Simulation summary

## Sr3Si5 (space group Cmcm, orthorhombic)
DFT (r2SCAN) results
calculated bandgap: 0.00 eV

## Y2Pd9Sb (space group P4/mmm)
DFT (r2SCAN) results
calculated bandgap: 0.00 eV